Task: estimate the DFT-r2SCAN result for a free-standing 1.47 nm diameter [100] nanowire of OsAl [Pm-3m] (38 atoms per repeat, as Al19Os19).
Answer: share of the bulk's bonds lost in the ideal cut (bonds of up to 3.12 Å) 17 % and share of undercoordinated atoms in the ideal cut 58 %

Q: What does DFT-r2SCAN give for a free-standing [100] nanowire (d = 1.71 nm) of NbP [I41md] (48 atoms/cell, cell formula Nb24P24)?
A: The share of the bulk's bonds lost in the ideal cut (bonds of up to 3.06 Å) is 13 % and the share of undercoordinated atoms in the ideal cut is 42 %.

Q: What does DFT-r2SCAN give for a free-standing [100] nanowire (d = 0.94 nm) of OsSi [Pm-3m] (16 atoms/cell, cell formula Os8Si8)?
A: The share of the bulk's bonds lost in the ideal cut (bonds of up to 3.05 Å) is 27 % and the share of undercoordinated atoms in the ideal cut is 75 %.

Q: What does DFT-r2SCAN give for a free-standing [100] nanowire (d = 1.29 nm) of TiAl3 [I4/mmm] (D0₂₂ structure, 32 atoms per repeat, Al24Ti8)?
A: The share of the bulk's bonds lost in the ideal cut (bonds of up to 3.24 Å) is 22 % and the share of undercoordinated atoms in the ideal cut is 62 %.

Q: What does DFT-r2SCAN give for a free-standing [010] nanowire (d = 0.79 nm) of Ru2Si [Pnma] (15 atoms/cell, cell formula Ru10Si5)?
A: The share of the bulk's bonds lost in the ideal cut (bonds of up to 2.94 Å) is 33 % and the share of undercoordinated atoms in the ideal cut is 87 %.

Q: What does DFT-r2SCAN give for a free-standing 1.56 nm diameter [001] nanowire of ZrSi2 [Cmcm] (42 atoms per repeat, as Zr14Si28)?
A: The share of the bulk's bonds lost in the ideal cut (bonds of up to 3.27 Å) is 15 % and the share of undercoordinated atoms in the ideal cut is 55 %.

Task: estimate the DFT-PBEsol result for a free-standing [111] nanowire (d = 0.47 nm) of Ni [Fm-3m] (periodic cell containing 10 atoms).
Answer: share of the bulk's bonds lost in the ideal cut (bonds of up to 2.94 Å) 50 % and share of undercoordinated atoms in the ideal cut 100 %